Simulation summary

When Mn3PtO8 (space group R-3m) is calculated with r²SCAN+U+rVV10, the gap slope with pressure is -18.3 meV/GPa, the calculated gap slope with log volume is 0.88 eV, the calculated least direct gap slope with log volume is 0.76 eV, the log moment slope with log volume is 0.12 and the hydrostatic bulk modulus is 48.4 GPa.
When CaZrS3 (space group Pnma) is calculated with r2SCAN meta-GGA, the gap slope with pressure is -25.0 meV/GPa, the calculated gap slope with log volume is 1.81 eV, the calculated least direct gap slope with log volume is 2.29 eV and the hydrostatic bulk modulus is 72.6 GPa.
When Ba2CaCrO6 (space group Fm-3m) is calculated with r2SCAN meta-GGA, the gap slope with pressure is 7.3 meV/GPa, the calculated gap slope with log volume is -0.91 eV, the calculated least direct gap slope with log volume is -0.95 eV and the hydrostatic bulk modulus is 126 GPa.
When La2Ta2O7F2 (space group C2/m) is calculated with r2SCAN meta-GGA, the gap slope with pressure is 10.8 meV/GPa, the calculated gap slope with log volume is -1.30 eV, the calculated least direct gap slope with log volume is -1.94 eV and the hydrostatic bulk modulus is 120 GPa.
When AgMnPdO4 (space group Imma) is calculated with r²SCAN+U, the gap slope with pressure is -5.5 meV/GPa, the calculated gap slope with log volume is 0.81 eV, the calculated least direct gap slope with log volume is 0.41 eV, the log moment slope with log volume is 0.33 and the hydrostatic bulk modulus is 148 GPa.
When Pb2Cu7(AsO4)6 (space group P-1) is calculated with r2SCAN meta-GGA, the gap slope with pressure is 24.6 meV/GPa, the calculated gap slope with log volume is -2.15 eV, the log moment slope with log volume is -0.01 and the hydrostatic bulk modulus is 87.2 GPa.
We ran r²SCAN+U on Sr3Fe2MoO9 (space group P-3m1) and found that its gap slope with pressure is -19.3 meV/GPa, its calculated gap slope with log volume is 3.09 eV, its calculated least direct gap slope with log volume is 3.08 eV, its log moment slope with log volume is 0.06 and its hydrostatic bulk modulus is 160 GPa.
When ordered Sr0.75Ca0.25S (space group Cmmm) is calculated with r²SCAN+rVV10, the gap slope with pressure is -38.0 meV/GPa, the calculated gap slope with log volume is 2.14 eV, the calculated least direct gap slope with log volume is 2.14 eV and the hydrostatic bulk modulus is 56.2 GPa.
We ran r2SCAN meta-GGA on Sr3CaCu4O8 (space group Pmmm) and found that its gap slope with pressure is 0.1 meV/GPa, its calculated gap slope with log volume is -0.01 eV, its log moment slope with log volume is 0.19 and its hydrostatic bulk modulus is 120 GPa.
We ran r²SCAN+U on Sr3Fe2(SeO3)6 (space group R-3c) and found that its gap slope with pressure is 4.4 meV/GPa, its calculated gap slope with log volume is -0.22 eV, its calculated least direct gap slope with log volume is -0.42 eV, its log moment slope with log volume is 0.00 and its hydrostatic bulk modulus is 50.4 GPa.
When Ca3Be2TiSi2As6O20 (space group P-3c1) is calculated with r2SCAN meta-GGA, the gap slope with pressure is 4.1 meV/GPa, the calculated gap slope with log volume is -0.27 eV, the calculated least direct gap slope with log volume is -0.27 eV and the hydrostatic bulk modulus is 65.7 GPa.
We ran r²SCAN+rVV10 on K2CdSb(SH)S3 (space group P-1) and found that its gap slope with pressure is -69.2 meV/GPa, its calculated gap slope with log volume is 1.57 eV, its calculated least direct gap slope with log volume is 1.51 eV and its hydrostatic bulk modulus is 22.8 GPa.
We ran r2SCAN meta-GGA on Ho(SeO3)F (space group P2_1/c) (remark: 4f levels left out) and found that its gap slope with pressure is -4.6 meV/GPa, its calculated gap slope with log volume is 0.33 eV, its calculated least direct gap slope with log volume is 0.49 eV and its hydrostatic bulk modulus is 70.1 GPa.
We ran r²SCAN+U on MnNbO4 (space group C2/m) and found that its gap slope with pressure is -13.9 meV/GPa, its calculated gap slope with log volume is 1.97 eV, its calculated least direct gap slope with log volume is -0.09 eV, its log moment slope with log volume is 0.26 and its hydrostatic bulk modulus is 141 GPa.
When HfP2S6 (space group Fdd2) is calculated with r²SCAN+rVV10, the gap slope with pressure is -218 meV/GPa, the calculated gap slope with log volume is 2.94 eV, the calculated least direct gap slope with log volume is 0.24 eV and the hydrostatic bulk modulus is 13.5 GPa.
We ran r2SCAN meta-GGA on Ba2Mg2As2O (space group C2/m) and found that its gap slope with pressure is -14.7 meV/GPa, its calculated gap slope with log volume is 0.75 eV, its calculated least direct gap slope with log volume is -0.02 eV and its hydrostatic bulk modulus is 50.9 GPa.
When Li6Y(BO3)3 (space group P2_1/c) is calculated with r2SCAN meta-GGA, the gap slope with pressure is 50.4 meV/GPa, the calculated gap slope with log volume is -4.22 eV, the calculated least direct gap slope with log volume is -4.22 eV and the hydrostatic bulk modulus is 83.7 GPa.
We ran r²SCAN+rVV10 on C10H7Cu3I2N2S (space group C2/m) and found that its gap slope with pressure is -88.3 meV/GPa, its calculated gap slope with log volume is 1.43 eV, its calculated least direct gap slope with log volume is 1.18 eV and its hydrostatic bulk modulus is 16.1 GPa.
We ran r²SCAN+rVV10 on C12H8CuN6O7 (space group C2/c) and found that its gap slope with pressure is 23.6 meV/GPa, its calculated gap slope with log volume is -0.46 eV, its calculated least direct gap slope with log volume is 0.48 eV and its hydrostatic bulk modulus is 19.7 GPa.
We ran r²SCAN+U on Cs2NaMnF6 (space group I4/mmm) and found that its gap slope with pressure is -23.0 meV/GPa, its calculated gap slope with log volume is 0.93 eV, its calculated least direct gap slope with log volume is 0.91 eV, its log moment slope with log volume is 0.03 and its hydrostatic bulk modulus is 40.4 GPa.
We ran r²SCAN+rVV10 on NbTeBr3 (space group P2/c) and found that its gap slope with pressure is -41.0 meV/GPa, its calculated gap slope with log volume is 0.68 eV, its calculated least direct gap slope with log volume is 0.80 eV and its hydrostatic bulk modulus is 16.6 GPa.
We ran r2SCAN meta-GGA on Gd2OS2 (space group P2_1/c) and found that its gap slope with pressure is -9.1 meV/GPa, its calculated gap slope with log volume is 0.84 eV, its calculated least direct gap slope with log volume is 0.77 eV, its log moment slope with log volume is 0.01 and its hydrostatic bulk modulus is 91.8 GPa.
We ran r²SCAN+rVV10 on BaSr2SnS4 (space group Imma) and found that its gap slope with pressure is -89.5 meV/GPa, its calculated gap slope with log volume is 4.80 eV, its calculated least direct gap slope with log volume is 0.52 eV and its hydrostatic bulk modulus is 53.6 GPa.
We ran r²SCAN+rVV10 on alpha-TiNBr and found that its gap slope with pressure is -4.4 meV/GPa, its calculated gap slope with log volume is 0.14 eV, its calculated least direct gap slope with log volume is 0.14 eV and its hydrostatic bulk modulus is 31.7 GPa.